First-principles data

formula & symmetry & case & functional & dissolution energy per dopant atom at saturation [eV] \\
\hline
Pd15SnB8 & Cm & dilute Sn solute & r2SCAN & 2.58 \\